DFT results

| crystal | space group | system | method | result |
|---|---|---|---|---|
| In3As5F12 | P63mc | - | HSE | calculated minimum direct band gap 2.33 eV; calculated electronic band gap E_g with SOC included 2.28 eV |
| RbH2SeI | Pmma, no. 51 | - | HSE | calculated minimum direct band gap 4.56 eV |
| Ag6O9Se2 | Fm-3m, no. 225 | - | HSE | calculated minimum direct band gap 1.31 eV; calculated density 6.06 g/cm3; ΔE vs. competing phases 40 meV atom⁻¹ |
| Y16O23 | P1, no. 1 | no spin | r²SCAN | calculated minimum direct band gap 1.34 eV |